According to DFT-r2SCAN, MnCoNiAl in F-43m has a real permittivity ε′ at 633 nm of 10 and an ε″(633 nm) of 21.